First-principles data

Calculations on RuCl3 adsorbed on the Ru (0001) facet with rev-vdW-DF2 (remark: some starts fell apart, so it may be short-lived) yield a nearest-neighbour distance from adsorbate Ru to surface Ru of 2.40 Å, a smallest bond length between Cl of the adsorbate and Ru of the surface of 2.42 Å and a longest Ru-Cl bond length in the adsorbate of 2.61 Å.